DFT results

Calculations on CsCeCrO4 (Imma) with r²SCAN+U yield an average chromium spin moment with its induced spin polarisation included of 3 Bohr magnetons.

Calculations on RbCuFe2Br8 (C2/m) with r²SCAN+U+rVV10 yield an average iron spin moment with its induced spin polarisation included of 5 Bohr magnetons.